First-principles data

crystal	symmetry	system	theory	remark	result
monoclinic Tl₂ReBr₆	C2/m	two-dimensional (2D) nanosheet, 2 layers thick	vdW-DF2	not the ground state	electron affinity 5.30 eV
tetragonal YCu₄AlGa	I4̄m2	-	GGA-PBEsol	-	calculated band gap 0.00 eV
monoclinic Mg₅BeS₃Te₃	Cm	-	r²SCAN	-	density 3.273 g/cm3; mean nearest-neighbor separation 2.434 Å; a-axis lattice constant 15.78 Å; b 4.220 Å; c lattice constant 9.589 Å; lattice angle β of the conventional cell 104.4 deg
rhombohedral Ca₂IrB	R3m	C replacing B (C_B), substitution level 1/13	r²SCAN	-	a-axis lattice constant 3.643 Å; c lattice constant 23.40 Å; average distance from the impurity site to the 3 nearest atoms 2.059 Å; lattice volume change on a per-atom basis -0.805 %
monoclinic Sr₃Ga₂As₄	C2/c	neutral As vacancy (V_As) (site 2 of 2), 36-atom simulation cell	evGW0@r2SCAN	doubtful	calculated largest gap near E_F 0.418 eV
NiPt	Pmc21	Pd substituting for Ni (next to 6 Ni and 6 Pt), 1 in 12	GAM	-	mean density of states in a window of roughly ±0.4 eV centred on E_F 1.406 states/eV per atom; degree of spin polarisation around E_F -60.81 %; net μ_spin per cell 14 μB; largest local spin magnetic moment μ_spin 0.894 μB
SrAu3Zn2	P6/mmm	-	r²SCAN	-	mean density of states in a window of roughly ±0.4 eV centred on E_F 0.371 states/eV per atom
orthorhombic TaIr₂Co	Ama2	-	r²SCAN	-	mean density of states in a window of roughly ±0.4 eV centred on E_F 0.565 states/eV per atom
WRuCo2	P4/mmm	neutral B interstitial, 32-atom cell, from the pure elements	GGA-PBEsol	-	E_form -0.28 eV
In4AlP2Sb3	C2	(100) surface, 9.7 Å film	r²SCAN	-	mean nearest-neighbor separation 2.586 Å; distance between the top and bottom atomic planes of the slab 9.972 Å; smallest interatomic separation 2.383 Å
hexagonal Sc₆RuTeSe	P6̄	-	PET-OMAD-S (machine-learned potential)	-	heat of formation -0.82 eV/atom
LaVOSe2	C2/m	-	r²SCAN	-	degree of spin polarisation around E_F 90.63 %; largest local spin magnetic moment μ_spin 1.944 μB